Calculated properties

Task: estimate the DFT-PBEsol result for a free-standing 4.98 nm thick (111) film of Pt [Fm-3m] (22 atomic layers, 300 K, current along [10-1], by projection on atomic spheres).
Answer: percentage of ballistic conductance due to states more than 75% localized within 5 Å of the surface 1 %

Task: estimate the DFT-r2SCAN result for an unsupported 2.96-nm-thick nanosheet with (100) faces, made of NTi [No. 225] (14 ML, T = 300 K, I ∥ [011], atomic-sphere projection).
Answer: percentage of ballistic conductance due to states more than 75% localized within 5 Å of the surface 1 %